| Crystal | System | Functional | Remark | ΔE_elec(singlet − triplet) [eV] |
|---|---|---|---|---|
| gaseous Ta(NEt2) | name: (diethylamido)tantalum | B2GP-PLYP-D3(BJ)//ωB97X-D3(BJ) | the singlet is spin-contaminated, so the true gap is probably about twice this; spin-contaminated | 0.36 |
| gaseous CrO2F⁻ | triplet, anion of: fluorodioxochromium | ωB97M-V//ωB97X-D3(BJ) | the singlet is spin-contaminated, so the true gap may differ much | 0.27 |
| gaseous Mo(NtBu)Cl⁺ | triplet, cation of: (tert-butylimido)chloromolybdenum | ωB97M-V//ωB97X-D3(BJ) | the singlet is spin-contaminated, so the true gap is probably about twice this | 0.36 |
| gaseous Mo(CO)(CNMe) | name: carbonyl(methyl isocyanide)molybdenum | PBE0-D3(BJ)//ωB97X-D3(BJ) | the singlet is spin-contaminated, so the true gap is probably about twice this; a ground state's spin is unsure | 0.24 |